According to r²SCAN, RbCu2VS4 in Ama2 has a lowest optical-branch frequency at the BZ center (negative for an imaginary mode) of 48.49 cm-1.

According to SevenNet-0 (machine-learned potential), Au3Mn2 in I4/mmm (remark: not the ground state) has a lowest optical-branch frequency at the BZ center (negative for an imaginary mode) of 49.86 cm-1.